Calculated properties

crystal, case, method, remark, "segregation energy at the most stable site, relative to the most stable site in bulk Ir (negative = bound) [eV]"
Ag at the Σ5 (210)[001] symmetric tilt grain boundary in fcc Ir, boundary loaded with 1.21 solute atoms per nm², GGA-PBEsol, the same calculation in r2SCAN missed its lab check, -0.98